{"compound": "Cu2HgSnS4", "space_group": "I-42m", "method": "DFT (PBE)", "formation energy [eV per atom]": -0.30}